| compound | system | theory | remark | stable charge state across the Si0.75Ge0.25 band gap [e] |
|---|---|---|---|---|
| Si dangling bond (backed by three O) with Sb in place of the Si near the interface of SiO2 on Si0.75Ge0.25(110) strained to Si | at a depth of 4.3 Å in amorphous SiO2 from interface 2 | HSE06 | one site in one model; shallow levels aren't counted | 0.00 |